Computed values

Crystal; Case; Theory; Remark; Fraction of the mode's kinetic energy localized on the defect's F atom; Fraction of the mode's kinetic energy on one N atom 2.33 Å from the defect F atom; Fraction of the mode's kinetic energy on one N atom 2.34 Å from the defect F atom; Fraction of the mode's kinetic energy on one N atom 2.40 Å from the defect F atom; Tilt of the defect F atom's oscillation direction away from the c-axis [degrees]
wurtzite GaN; complex of substitutional P on the N site and an interstitial F atom, charge -1, Cs symmetry, local vibrational mode: the 7th highest of 9, in a phonon gap; DFT (r2SCAN); the structure may be metastable in r2SCAN; 0.63; 0.07; 0.06; 0.03; 88